Formula; Case; Functional; Remark; Lowest-formation-energy charge state across the whole amorphous In3GaZn2O8 band gap [e]
regular In atom (as a self-trapping site) near the interface of amorphous HfO2 on amorphous In3GaZn2O8; interface 2, depth 6.2 Å into a-In3GaZn2O8, 4 oxygen neighbors; hybrid DFT (HSE06); "one site in one model; shallow levels aren't counted"; 0.00